PBEsol predicts that KFeSe3 [R-3m, #166] has a net moment of 0.05 μB per atom.
r2SCAN+D3(BJ)-ATM predicts that Mg2La2Sb2As [I4/mmm, #139] has a density of states within about 0.2 eV of the Fermi level of 0.363 states/eV per atom.
PBEsol predicts that MnCo2Pb [Fm-3m] (-0.75% uniaxial strain along [001]) has a net moment of 1.28 μB per atom.
PBEsol predicts that LaRhNiSnSb [P4/nmm, #129] (-2% biaxial strain in the (100) plane) has a calculated band gap of 0.00 eV.
HSE06 gives FeMn2Pt3 [P3m1, #156] (remark: not the ground state) a net moment of 2.10 μB per atom.
HSE06 predicts that Ca2MoSeO8 [I-4, #82] (+1.8% shear strain between [110] and [001]) has a calculated band gap of 5.54 eV.
SevenNet-l3i5 (machine-learned potential) predicts that In2Ti2O7 [C2/m, #12] (remark: without LO-TO splitting) has a top optical phonon of 835 cm⁻¹.
BLYP gives AgAl2S4 [P-42m, #111] a volume of 23.9 Å³ per atom.